Simulation summary

optB88-vdW run on orthorhombic B1 N1 (Fmm2), 2D form, 4-layer slab finished: electron affinity = 2.41 eV [experimental value: B1 N1 (cubic, F-43m): electron affinity -0.3 eV]
HSE06@PBE run on alpha-NaN₃(100) surface, 17.7 Å thick finished: electron affinity = 0.91 eV
AM05 run on tetragonal In1 Pb4 Te5(100) surface (I4/mmm), 9.0 Å thick finished: electron affinity = 3.86 eV
r²SCAN run on W3Te2Se4, sheet finished: electron affinity = 3.63 eV